## Mg2IrZn2 (space group C2/c)
r2SCAN+D3(BJ) results
enthalpy of formation: -0.30 eV per atom